DFT results

Task: estimate the RPBE//r²SCAN+rVV10 result for the reaction Mn* + WF6(g) → [1 W in Mn's place, with 4 F adsorbed]* + MnF2(g) at a top Mn atom (originally bonded to 5 O) on bare MnO(100) (1.35 nm² cell) (remark: not checked against measurements; the new atom lies far from the old one's site).
Answer: ΔE_rxn of the conversion -1.33 eV

Task: estimate the r²SCAN on HSE06 geometries result for the (Sn(Hf) + La(Hf)) complex in monoclinic HfO2 (charge 0, spin 1/2, about C1 symmetry, nucleus: O with 1 O at 2.14 Å and 3 Hf at 2.16 to 2.18 Å, with the most spin).
Answer: eQV_zz/h at the ¹⁷O nucleus -8.09 MHz and spin density integrated over the atom's Voronoi cell 0.540 electrons

Q: What does LC-ωPBE-D3(BJ)/SMD//B3LYP-D4 give for the F⁻-induced scission of the Zr–O bond of Zr(OSiH3)2(OH)-OSiH3 (a model cluster for Zr silicate) in water (explicit solvation by 3 further H2O, 1 mol dm⁻³ etchant, mechanism in which the metal first coordinates the new ligand) (remark: this method missed its lab check; includes the metal's uptake of water; the metal may hold too few waters; forms with a further bridge, which can be much lower, were left out)?
A: The free energy of the pre-reaction complex with respect to the isolated reactants at 25 °C is -14.6 kJ mol⁻¹, the activation free energy from the separated reactants to the first transition state (Zr–F bond formation) at 25 °C is 21.2 kJ mol⁻¹, the ΔG of the first intermediate (bond unbroken, new non-aqua ligand on the metal) vs. separated reactants at 25 °C is -50.1 kJ mol⁻¹, the free energy of the second transition state (2 hydrogen transfers) with respect to the isolated reactants at 25 °C is -10.7 kJ mol⁻¹, the Gibbs free energy change at 25 °C from the separated reactants to the second intermediate, with the bond intact and a new non-water ligand on the metal center is -22.0 kJ mol⁻¹ and the ΔG‡ for Zr-O bond cleavage via TS3 measured from the separated reactants at 25 °C is 2.0 kJ mol⁻¹.

Q: What does r²SCAN ΔSCF on HSE06 geometries give for an O atom (bonded to 4 Hf at 2.06 to 2.44 Å; 4.1 Å from the defect's centre; 2.8 Å into the amorphous HfO2 from the interface) at interstitial O (charge -2; 0.3 Å into the amorphous SiO2 from the interface) in a stack of amorphous HfO2 on amorphous SiO2 (remark: atoms' shifts narrowly missed their lab check; one small model of the interface; includes a wider rearrangement of the stack; atoms move off their sites)?
A: The O 1s core-level shift (CLS) referenced to the same atom in the defect-free cell is 0.06 eV.

Task: estimate the HSE06+D3(BJ) result for the Mo_Al defect near the amorphous Al2O3/1L MoS2 interface (4-coordinated site (all O) in amorphous Al2O3, 5.0 Å away from interface 1) (remark: one site in one model; this method missed its lab check).
Answer: Fermi contact coupling of 95Mo at the atom carrying the most spin, charge state +2 103.0 MHz

Q: What does PBEsol on HSE06 geometries give for the Si(P) defect in cubic GaP (charge 0, spin 1/2, about Cs symmetry, nucleus: Ga with 3 P at 2.35 to 2.39 Å and 1 Si at 2.37 Å, 2.37 Å from the atom with the most spin, mean of 2 alike) (remark: probably depends on the cell's size; sensitive to the k-mesh)?
A: The spin density integrated over the atom's Voronoi cell is 0.013 electrons.

Task: estimate the rev-vdW-DF2 result for the band of the antisymmetric deformation of CH3 bonded to N (the lower in wavenumber of 2 such; 2 modes per cell) at the reacting site before the step SiMe3* → SiMe2* + Me* (earlier: SiMe3(NMe2) dissociates at its bond to NMe2) on clean Ru(0001) surface (in-plane cell area of 1.0 nm²) (remark: such values missed their lab check in r2SCAN+rVV10).
Answer: harmonic freq. (intensity-weighted avg.) 1328 cm-1

Task: estimate the r2SCAN result for the Cr(Zn) defect in orthorhombic magnesium zinc oxide MgZnO2 [Pmc2_1] (ordered alloy).
Answer: QTAIM charge of the Cr atom with the defect in the +2 charge state 2.00 e, QTAIM charge of the Cr atom with the defect in the +1 charge state 1.79 e and QTAIM charge of the Cr atom with the defect in the 0 charge state 1.43 e